Computed values

Calculations on hafnium-site copper (Cu_Hf) in HfZrO₄ in Pc, #7 (polar orthorhombic phase, Hf and Zr in alternate (001) planes, charge +1, spin 2, about C1 symmetry, nucleus: Cu with 6 O at 1.94 to 2.22 Å, part of the defect and with the most spin) with r2SCAN on HSE06 geometries (remark: not checked against measurements; this charge is never the stable one; a lower, rearranged state exists) yield a ⁶³Cu NQCC (eQV_zz/h) of -3.84 MHz. With PBEsol, we obtain for HfO₂:Mg (Pca2₁, 3.12% cation-site substitution, 1.56% of O sites vacant for charge balance) (in-plane cell vectors of the polar phase's (001) plane scaled by -3% biaxial strain, own orientation of lowest energy, one special quasi-random Hf₃₁MgO₆₃ cell) (remark: not checked against measurements) a pseudocubic short-axis length of 4.865 angstrom, an intermediate pseudocubic lattice parameter of 5.064 angstrom and a largest pseudocubic lattice parameter of 5.281 angstrom. Calculations on the N–vacancy complex in Fe in Im-3m, #229 (ferromagnetic, equilibrium vacancy concentration, NH₃ and H₂ at 1 bar each, assuming no compound formation) with PBEsol on rescaled RPBE geometries (remark: not checked against measurements) yield a common logarithm of the equilibrium N-to-host atom ratio in solid solution at 100 °C of -26.8, a common logarithm of the equilibrium N-to-host atom ratio in solid solution at 400 °C of -13.9 and a common logarithm of the equilibrium N-to-host atom ratio in solid solution at 800 °C of -7.8. With ωB97M-V//r2SCAN+rVV10, we obtain for the reaction Al* + 3 F* + H2(g) → Al vacancy + AlHF2(g) + HF(g) at a top Al atom (originally bonded to 3 F and 3 O) on fluorinated α-Al2O3(0001), with 10.2 F per nm² (in a rebuilt form of the surface, 1.37 nm² cell) (remark: r2SCAN+rVV10 missed its lab check on which materials etch; the starting site has a lower form; the surface has many rebuilt forms, and lower ones may exist) a ΔE_rxn per atom removed (overall reaction) of 6.09 eV. With r2SCAN-D4//ωB97X-D3(BJ), we obtain for the protolytic elimination of H₂ from GeH₄ + HCOOH to form GeH₃OCHO in the gas phase (remark: the same calculation in ωB97M-V missed its lab check on activation energies) an activation enthalpy at 298 K relative to the separated reactants on the singlet surface of 132.1 kJ mol⁻¹. Calculations on the etch step (*N)2(*NH)Si(CF3) + HCl(g) → (*N)2(*NH)SiCl + CHF3(g) (HCl replacing CF3) on (0001)-oriented β-Si₃N₄ covered by NH₂ and NH species at respective areal densities of 6.0 and 6.0 per nm² (periodic slab with a lateral area of 1.50 nm²) with r2SCAN+rVV10 yield a vacuum-referenced highest occupied eigenvalue of the slab prior to the step of -4.63 eV, a slab conduction band minimum (CBM) including surface states, relative to vacuum, before reaction of -0.63 eV and a Δμz per cell (TS − initial surface, z pointing out of the surface) of -0.59 e Å. With ωB97M-V//ωB97X-D3(BJ), we obtain for gaseous Sn(NH2) (name: amidotin) a Sn 5p contribution to the orbital occupied by the extra electron at the optimized anion geometry of 91 %, a N 2p contribution to the orbital occupied by the extra electron at the optimized anion geometry of 6 % and a root-mean-square (RMS) radius of the orbital occupied by the extra electron in the geometry-optimized anion of 2.3 angstrom. Calculations on an O atom (bonded to 1 Ga and 2 Zn; 3.23 Å from the defect) at an O vacancy (charge 0; the missing O was bonded to 4 Zn; nearest metals Zn at 1.5 Å, Zn at 1.5 Å, Zn at 1.8 Å, Ga at 2.9 Å and Zn at 3.0 Å) in amorphous Ga-Zn oxide (Ga:Zn = 1:2) with r²SCAN (remark: not checked against measurements; a learned potential made the glass; with the core hole its sign may differ) yield an O 1s BE shift (initial state only) vs. mean O BE of the defect-free film of -0.26 eV and an initial-state O 1s core-level binding energy shift relative to the same atom in the defect-free structure of -0.36 eV. Calculations on BN adsorbed on Mo(110) with r2SCAN+rVV10//rev-vdW-DF2 (remark: the same calculation in rev-vdW-DF2 missed its lab check) yield a formation energy referenced to gas-phase BH₃, NH₃ and H₂ of -2.43 eV. With RPBE//r2SCAN+rVV10, we obtain for the etch step Cl2(g) → Cl (on 1 Hf and 1 O) + Cl (on 1 Hf) (Cl2 breaking its Cl-Cl bond) on bare monoclinic HfO2(-111) (1.31 nm² cell) (remark: not checked against measurements; a higher saddle may lie on the way; the saddle covers only a later part of the step) an Ea from the adsorbed state of 0.55 eV and an energy of the transition state relative to the isolated reactants of 0.56 eV. With HISS, we obtain for O-deficient site (V_O) with added S close to the a-Al₂O₃/a-InGa₃Zn₂O₈ interface (a-InGa₃Zn₂O₈ side of interface 1, d = 0.3 Å) (remark: one site in one model; includes a wider rearrangement of the stack; a lower structure may be missing; an unsure charge correction; not checked against measurements) a binding energy of S relative to a free S atom (positive if bound), Fermi level at the VBM of amorphous InGa₃Zn₂O₈ of 6.50 eV and an E_bind of S (isolated-atom reference, positive = stable against loss of the atom), EF at mid-gap of amorphous InGa₃Zn₂O₈ of 2.69 eV. With HSE06, we obtain for N-site Y substitutional in a freestanding hexagonal BN sheet (remark: such values missed their lab check) a double donor level (+1/+2) above Ev of -0.45 eV and an ε(+2/+1) vs. vacuum of -7.02 eV. With HSE06, we obtain for Sb on Ge's site in zinc-blende GeSi in F-43m (ordered model, charge +1) a d_Sb–Si (4 nearest Si) of 2.56 angstrom and a harmonic antimony–silicon stretch constant for the 4 closest silicon atoms of 7.4 eV/Å². With HSE06-D3(BJ)//r2SCAN+rVV10, we obtain for the etch step H2O2(g) → OH (on the site's neighbour Si) + OH (on the site's own Si), with the surface's Si-Si parted (the first reaction of H2O2 near the Si-O back bond of (*O)2(*SiH)SiH; O inserted in two of its back bonds) on hydrogen-passivated Si(100)-2×1 surface with one hydrogen atom on each dimer atom (periodic slab with a lateral area of 1.18 nm²) (remark: its k-points omit Γ, so the gap may be too wide) a theoretical initial thin-slab band gap including surface states of 2.23 eV, a vacuum-referenced highest occupied eigenvalue of the slab prior to the step of -5.53 eV, a slab conduction band minimum (CBM) including surface states, relative to vacuum, before reaction of -3.29 eV, a theoretical HOMO–LUMO gap of the thin slab at the transition state, including surface states of 1.35 eV and a theoretical gap between the highest occupied and lowest unoccupied levels of the thin slab with adsorbed products, including surface states of 2.24 eV. Calculations on an O atom (bonded to 2 In and 2 Zn; 3.04 Å from the defect) at an O vacancy (charge 0; the missing O was bonded to 3 In and 1 Zn; nearest metals In at 1.5 Å, Zn at 1.8 Å, In at 2.3 Å, In at 2.9 Å and Zn at 3.3 Å) in amorphous In-Ga-Zn-O (In:Ga:Zn = 5:1:6) with r²SCAN (remark: such values missed their lab check; a learned potential made the glass) yield an oxygen-17 quadrupolar coupling C_Q of -1.88 MHz and an electric field gradient asymmetry parameter of 0.32. With HSE06 on r2SCAN geometries, we obtain for an O atom (bonded to 1 In, 1 Ga and 1 Zn; to 1 In and 2 Ga without the defect; 1.50 Å from the defect) at interstitial H (charge -1; as a hydroxyl; nearest metals Ga at 2.2 Å, Ga at 2.5 Å, Ga at 2.7 Å, Zn at 2.8 Å and In at 3.0 Å) in amorphous InGaZnO₄ (a-InGaZnO₄) (remark: such values missed their lab check; a learned potential made the glass; metals trap two of the electrons, and in HSE06 such forms are almost never as stable as charge +1; includes a lasting rearrangement of the glass) an oxygen-17 quadrupolar coupling C_Q of 3.68 MHz. Calculations on an aluminum vacancy defect (Vac_Al) in B2 RuAl in Pm-3m, #221 with PBEsol (remark: not checked against measurements) yield an elastic dipole P, with Pij = P δij (positive for expansion of the host) of -8.3 eV. With r2SCAN+rVV10, we obtain for the non-polar Pbcn phase of HfO₂ with 6.25% of the cations replaced by Ce (in-plane cell vectors of the polar phase's (001) plane scaled by -3% biaxial strain, own orientation of lowest energy, one special quasi-random Hf₃₀Ce₂O₆₄ cell) an average effective coordination number of Ce of 5.7, an average bond length of Ce of 2.216 angstrom, an average effective coordination number of Hf of 5.8, an average bond length of Hf of 2.069 angstrom, an average effective coordination number of O of 2.9 and an average bond length of O of 2.075 angstrom. Calculations on HCl on α-cristobalite SiO₂ (101) with 4.9 F per square nanometre (undissociated, 0.61 molecules/nm²) with r2SCAN+rVV10 yield an adsorbate net charge from Bader analysis of 0.01 e and a vacuum-level change caused by the adsorbate of -0.01 eV. Calculations on gaseous SnH2I2 (name: dihydridodiiodotin) with ωB97X-D3(BJ) yield a ZPE of 0.421 eV, a lowest vibrational frequency in the harmonic approximation of 61 cm⁻¹ and a maximum harmonic wavenumber ν̃_max of 2017 cm⁻¹. Calculations on Hf₀.₅Zr₀.₅O₂ in the tetragonal P42/nmc phase with 6.25% scandium and 6.25% tantalum substitution on the cation sublattice (stress-free, Hf₁₄Zr₁₄Sc₂Ta₂O₆₄ SQS supercell, one configuration) with r2SCAN+rVV10 yield a mean Born effective charge on Sc atoms of 4.04 e, a mean Born effective charge on Hf atoms of 5.32 e, a mean Born effective charge on Zr atoms of 5.40 e, a mean Born effective charge on Ta atoms of 6.26 e and a mean Born effective charge on O atoms of -2.67 e. Calculations on the aluminum–nitrogen complex (Al_Ga–Nᵢ) in GaN (charge +2, spin 1/2, about C1 symmetry, nucleus: Al with 4 N at 1.84 to 1.91 Å, part of the defect, 1.91 Å from the atom with the most spin) with HSE06 yield an e²qQ/h of ²⁷Al of 19.6 MHz, an asymmetry parameter η of 0.16, a net spin within the atom's Voronoi cell of 0.012 electrons, an integrated s spin density inside the atomic PAW sphere of 0.001 electrons, a p-projected spin magnetization within the atom's PAW sphere of 0.003 electrons and a d-projected spin magnetization within the atom's PAW sphere of 0.004 electrons. With LDA, we obtain for monoclinic (P21/c) Hf0.5Zr0.5O2 with Gd on 3.12% of the cation sites, Sc on 3.12% of the cation sites and compensating vacancies on 1.56% of the O sites (stress-free, one quasi-random Hf15Zr15GdScO63 cell) (remark: not checked against measurements) a pseudocubic short-axis length of 5.083 angstrom, an intermediate pseudocubic lattice parameter of 5.169 angstrom and a largest pseudocubic lattice parameter of 5.228 angstrom. With rev-vdW-DF2, we obtain for Ni/Si-terminated NiSi(111) with adsorbed CH₃CHCHC a nearest-neighbour C_ads–Si_surf distance of 1.89 angstrom, a nearest-neighbour C_ads–Ni_surf distance of 1.92 angstrom, a max. C-C bond length (adsorbate) of 1.53 angstrom and a d_max(C-H) within the adsorbate of 1.11 angstrom. With HSE06, we obtain for H interstitial in amorphous In-Ga-Zn-O (In:Ga:Zn = 3:1:1) (number of atoms: 168, sample index: 6, Fermi level: CBM, reference: ½H₂) (remark: a learned potential made the glass; not checked against measurements) an E_form (q = +1, most stable site) of -1.23 eV, a minimum formation energy across sites in the -1 charge state, excluding non-hydride configurations at -1 of 1.10 eV and a most-stable-site formation energy (charge -1, OH plus two adjacent trapped electrons) of 0.01 eV. Calculations on titanium-site germanium (Ge_Ti) in anatase (TiO₂) (charge-state-specific ground-state geometry) with r²SCAN (remark: not checked against measurements) yield a lowest eigenvalue of the elastic dipole tensor in charge state 0 (positive for lattice expansion) of -3.8 eV, an intermediate eigenvalue of the elastic dipole tensor in charge state 0 (positive for lattice expansion) of -3.8 eV and a largest principal value of the elastic dipole tensor in charge state 0 (positive for lattice expansion) of -2.5 eV. With r2SCAN+rVV10, we obtain for Zr(NEtMe)4 adsorbed on bare cubic TaN(100), distorted (undissociated, 0.65 molecules/nm²) (remark: the thin slab distorts; the surface is metastable, as it has a lower form) an E_def,surf of 1.01 eV, a deformation energy of the adsorbate of 2.52 eV, an adsorbate-slab interaction energy, excluding deformation energies of -7.42 eV and a dispersion component of the adsorption energy from the nonlocal correlation functional of -1.56 eV. Calculations on the gas-phase reaction GeMe4 → GeMe3 + Me with ωB97M(2)//PBE0-D3(BJ) yield a DH_298 (bond dissociation enthalpy) of 344.4 kJ mol⁻¹. Calculations on one H2O molecule in non-crystalline HfSiO₄ with r2SCAN on r2SCAN+rVV10 geometries (remark: not checked against measurements; a learned potential made the glass; for the intact gas, which may also react with the glass) yield a solution energy at the most stable site (relative to the free gas, negative if bound, median of 5 cells) of -1.15 eV. Calculations on one Pd atom on free-standing monolayer 1T-TiS2 with two S vacancies, one in each face and as close as they can be with HSE06+rVV10 on r2SCAN+rVV10 geometries (remark: the same calculation in r2SCAN+rVV10 missed its lab check; includes a lasting relaxation of the sheet; the empty opening is metastable) yield a depth of the deepest binding site below the free-atom energy (positive if bound) of 3.49 eV, a penetration transition-state energy vs. free atom of -2.90 eV, a lowest-energy-site energy with respect to an adatom on the pristine monolayer of -0.36 eV and an energy at the through-sheet saddle point with respect to an adatom on the defect-free sheet of 0.23 eV. With transition-state theory on r2SCAN+rVV10, we obtain for HfCl4 adsorbed on a full inhibitor layer of hexafluoroacetylacetone (enol) (bound by Hhfac → C5HO2F6* + ½ H2; 2.7 per nm²), less one molecule per cell, on clean (111) facet of Cu (1.48 nm² surface unit cell, gas-phase pressure of 10 Pa) (remark: not checked against measurements; with estimated vibrations) a log10 θ_mol,eq (fractional, non-reactive) at 250 °C of -1.4. Calculations on an In atom (bonded to 6 O; 3.95 Å from the defect) at an O vacancy (charge 0; the missing O was bonded to 1 Ga and 2 Zn; nearest metals Ga at 1.6 Å, Zn at 1.7 Å, Zn at 1.8 Å, In at 3.0 Å and Ga at 3.4 Å) in amorphous In-Ga-Zn-O (In:Ga:Zn = 5:1:3) with r²SCAN (remark: such values missed their lab check, which had only other elements; a learned potential made the glass) yield a ¹¹⁵In NMR quadrupolar coupling parameter C_Q of -131 MHz and an electric field gradient asymmetry parameter of 0.89.